Simulation summary

With r2SCAN with half a core hole, we obtain for an O atom (of a hydroxyl; neighbours Zn at 2.14 Å (which has 5 O), In at 2.18 Å (5 O), In at 2.36 Å (6 O), In at 2.50 Å (6 O); H at 0.978 Å; 0.98 Å from the defect) at interstitial H (charge +1; as a hydroxyl; nearest metals In at 2.3 Å, In at 2.5 Å, In at 2.6 Å, Zn at 2.7 Å and In at 2.8 Å) in amorphous In-Ga-Zn-O (In:Ga:Zn = 3:2:1) (remark: such values missed their lab check; a learned potential made the glass) a shift of the onset of the O K-edge absorption (relative to the same atom without the defect) of 2.12 eV and a shift of the centroid of the O K-edge absorption (relative to the same atom without the defect) of 1.37 eV. With r2SCAN with a full core hole, we obtain for an O atom (neighbours In at 2.09 Å (which has 5 O), In at 2.15 Å (6 O), In at 2.18 Å (5 O), In at 2.31 Å (6 O); 2.48 Å from the defect) at an O vacancy (charge +2; the missing O was bonded to 4 In; nearest metals In at 2.1 Å, In at 2.3 Å, In at 2.5 Å, In at 2.6 Å and In at 3.3 Å) in a-In-Zn-O (cation ratio In:Zn = 2:1) (remark: such values missed their lab check; a learned potential made the glass) a shift of the onset of the O K-edge absorption (relative to the same atom without the defect) of -0.33 eV and a shift of the centroid of the O K-edge absorption (relative to the same atom without the defect) of -0.12 eV. Calculations on an O atom (neighbours Ga at 1.77 Å (which has 3 O), Zn at 1.98 Å (4 O), In at 2.10 Å (5 O); 3.03 Å from the defect) at an O vacancy (charge 0; the missing O was bonded to 1 In and 2 Ga; nearest metals Ga at 1.6 Å, In at 1.9 Å, Ga at 2.4 Å, Zn at 2.8 Å and In at 3.6 Å) in amorphous In-Ga-Zn-O (In:Ga:Zn = 1:2:1) with LAK with a full core hole on r2SCAN geometries (remark: such values missed their lab check; a learned potential made the glass) yield a shift of the onset of the O K-edge absorption (relative to the same atom without the defect) of -0.01 eV and a shift of the centroid of the O K-edge absorption (relative to the same atom without the defect) of 0.09 eV. With r2SCAN with a full core hole, we obtain for an O atom (neighbours Ga at 1.87 Å (which has 4 O), In at 2.11 Å (4 O), In at 2.12 Å (5 O); 3.29 Å from the defect) at an O vacancy (charge 0; the missing O was bonded to 3 In and 1 Ga; nearest metals In at 1.6 Å, In at 2.2 Å, In at 2.5 Å, Ga at 2.6 Å and Zn at 3.4 Å) in low-density a-InGaZnO4 (ρ = 4.75 g/cm³) (remark: such values missed their lab check; a learned potential made the glass) a shift of the onset of the O K-edge absorption (relative to the same atom without the defect) of -0.53 eV and a shift of the centroid of the O K-edge absorption (relative to the same atom without the defect) of 0.40 eV.